Computed values

crystal; symmetry; functional; absolute value of the energy difference with respect to the NaCl-type structure in the random-phase approximation [meV per atom]
InN; F-43m; derived from the RPA on a second structure type (on r2SCAN's orbitals); 136